| formula | system | method | remark | energy of the heaped or upright form less the flat-lying form [eV] |
|---|---|---|---|---|
| 3-atom Rh cluster on the bare TaC(100) surface | adsorbed without reacting with the surface | r²SCAN+rVV10 | this method missed its lab check | 1.97 |
| 6 Ag atoms clustered on an α-cristobalite SiO<sub>2</sub>(101) surface having 4.9 single surface hydroxyls (one OH per Si) per nm² | adsorbed without reacting with the surface | rev-vdW-DF2 | the same calculation in r2SCAN+rVV10 missed its lab check; the flat form isn't level | -0.05 |
| Cu_5 cluster on Ru(0001) with a 1/4 ML (2×2) O overlayer in hcp hollow sites | adsorbed without reacting with the surface | r²SCAN+rVV10 | this method missed its lab check; rests on an intact structure that is metastable against reacting with the surface; the slab's magnetism may be an artefact | 0.61 |
| a 2-atom Cu cluster on bare GaAs(110) | unreacted with the surface | HSE06+D3(BJ)//r²SCAN+rVV10 | the same calculation in r2SCAN+rVV10 missed its lab check; an atom lies within the surface | 1.03 |
| Ru_2 on monolayer h-BN | adsorbed without reacting with the surface | HSE06+D3(BJ)//r²SCAN+rVV10 | the same calculation in r2SCAN+rVV10 missed its lab check | 0.04 |
| Cu5 cluster on a (0001)-oriented α-Al<sub>2</sub>O<sub>3</sub> substrate fluorinated to a surface density of 15.3 bridging F/nm² | adsorbed without reacting with the surface | r²SCAN+rVV10 | this method missed its lab check; the program warned about an electronic state | -0.05 |
| Fe_2 on single-layer MoS<sub>2</sub> | adsorbed without reacting with the surface | HSE06+D3(BJ)//r²SCAN+rVV10 | the same calculation in r2SCAN+rVV10 missed its lab check; rests on an intact structure that is metastable against reacting with the surface | 0.21 |
| Sb_4/NH-TiN(111) (full NH layer on the next N sites) | adsorbed without reacting with the surface | PBEsol | the same calculation in r2SCAN+rVV10 missed its lab check; an idealized termination | -1.33 |
| 4-atom Al cluster on the bare ZrN(100) surface | adsorbed without reacting with the surface | RPBE | the same calculation in r2SCAN+rVV10 missed its lab check | 0.76 |
| a 5-atom Al cluster on bare GaN(10-10) | unreacted with the surface | r²SCAN+rVV10 | this method missed its lab check | 0.90 |
| 5-atom Cu cluster on the bare RuO<sub>2</sub>(110) surface | adsorbed without reacting with the surface | RPBE | the same calculation in r2SCAN+rVV10 missed its lab check; the slab's magnetism may be an artefact; the flat form may be barely stable, or a saddle | -0.93 |
| Ir cluster with 2 atoms on W(110) | adsorbed without reacting with the surface | PBEsol | the same calculation in r2SCAN+rVV10 missed its lab check | 4.86 |
| m-HfO<sub>2</sub>(-111)-supported Ni_5 cluster (bare support) | adsorbed without reacting with the surface | r²SCAN+rVV10 | this method missed its lab check; the program warned about an electronic state | -0.34 |
| Ta_n cluster (n = 5) adsorbed on a 1T-phase HfS<sub>2</sub> monolayer | adsorbed without reacting with the surface | rev-vdW-DF2 | the same calculation in r2SCAN+rVV10 missed its lab check | -1.01 |
| supported Ti_2 cluster on a graphene sheet | adsorbed without reacting with the surface | PBEsol | the same calculation in r2SCAN+rVV10 missed its lab check | 1.77 |
| Nb cluster with 4 atoms on Cu(111) | adsorbed without reacting with the surface | r²SCAN+rVV10 | this method missed its lab check | 1.21 |
| Mn_5 on single-layer WSe<sub>2</sub> | adsorbed without reacting with the surface | rev-vdW-DF2 | the same calculation in r2SCAN+rVV10 missed its lab check; the program warned about an electronic state; its magnetic state differs between methods | -1.08 |
| Ag cluster with 6 atoms on Pt(111) | adsorbed without reacting with the surface | PBEsol | the same calculation in r2SCAN+rVV10 missed its lab check | 0.66 |
| a 6-atom Cu cluster on bare α-MoO3(010) | unreacted with the surface | r²SCAN+rVV10 | this method missed its lab check; may include a change of the surface itself | 0.20 |
| Ti_4 supported on bare W<sub>2</sub>N(001) with the tetragonal β-Mo<sub>2</sub>N structure | adsorbed without reacting with the surface | RPBE | the same calculation in r2SCAN+rVV10 missed its lab check; rests on an intact structure that is metastable against reacting with the surface; the surface is metastable, as it has a lower form | 2.62 |
| cluster of 6 Ta atoms on adsorbate-free Si(100) in the p(2×2) buckled-dimer reconstruction | adsorbed without reacting with the surface | rev-vdW-DF2 | the same calculation in r2SCAN+rVV10 missed its lab check; an atom lies within the surface; a larger cell may hold a lower, longer shape; rests on an intact structure that is metastable against reacting with the surface; the flat form isn't level | 0.39 |
| 6-atom Pd cluster on the bare AlN(10-10) surface | adsorbed without reacting with the surface | r²SCAN+rVV10 | this method missed its lab check; a larger cell may hold a lower, longer shape | 0.22 |
| adsorbed silver cluster of 3 atoms on the clean Ta-terminated θ-TaN(0001) surface | adsorbed without reacting with the surface | PBEsol | the same calculation in r2SCAN+rVV10 missed its lab check; the heaped form may be barely stable, or a saddle | 1.64 |
| 4-atom Rh cluster on the bare MgO(100) surface | adsorbed without reacting with the surface | rev-vdW-DF2 | the same calculation in r2SCAN+rVV10 missed its lab check | -0.72 |